Computed values

Crystal  Case  Method  Remark  Unrelaxed removal energy of neutral SiCl(OH) (all atoms fixed) [eV]
reconstructed OH-terminated amorphous SiO₂ surface with 1.4 HCl/nm² added  recoil ejection of SiCl(OH) from the surface, SiCl(OH) recoiling as a unit along the outward normal, bound to the surface by 2 Si–O bonds, its Si initially 2.65 Å below the uppermost atom, 1.45 nm² supercell at 0 K  HSE06 on r²SCAN geometries  not checked against measurements; a learned potential made the glass  10.89